* In3P2As (Imm2): HISS calculated smallest valence-to-conduction band gap at the same k-point 1.343 eV
* Si5GeSn4 (I-4m2), P = 2 GPa: PBEsol0+SOC calculated smallest valence-to-conduction band gap at the same k-point 1.254 eV
* F (I4/m), P = 1 GPa: DFT-LDA calculated smallest valence-to-conduction band gap at the same k-point 2.774 eV
* SrHOI (P63mc), biaxially strained by -3% in the (0001) plane, cell otherwise fixed: GGA-PBEsol calculated smallest valence-to-conduction band gap at the same k-point 3.484 eV